DFT results

Formula, Symmetry, System, Method, Result
Ge13SiC2, Cm, -1% uniaxial strain along [001], GFN1-xTB (tight binding), calculated band gap Eg 0.00 eV
orthorhombic C3H3BrO2, #36, -, PBEsol+D4, calculated band gap Eg 2.88 eV
BaNbS3, Pm-3m, +0.5% biaxial strain in the (001) plane, HSE06, electronic density of states near the Fermi level (within about 0.2 eV) 0.231 states/eV per atom; E(ε) − E(0) 0.711 meV per atom; ⟨σ∥⟩ (tension positive) 0.978 GPa
rhombohedral Pb2 S1 Se1, #160, -, LDA (VWN), hole eff. mass (directional harmonic avg.) 0.421 m₀